[r²SCAN] AuAl7 (Fm-3m, No. 225): field gradient Vzz (Au) = 0.00 ×10²¹ V/m²
[r²SCAN] Y5Rh2Te (I4/mcm, No. 140): mean interband ε2 from 800 to 2500 nm = 34
[r2SCAN+rVV10 shifted to the HSE06 gap] Tl2YGaBr6 (R3, No. 146): refractive index at long wavelengths = 2.05, electronic permittivity = 4.22, refractive index at 589 nm = 2.14, birefringence at long wavelengths = 0.070, birefringence at 589 nm = 0.080, Abbe number = 17
[r²SCAN] ZnGa (Cmcm): nearest neighbours (Ga–Ga) = 2.68 Å, nearest neighbours (Zn–Zn) = 2.68 Å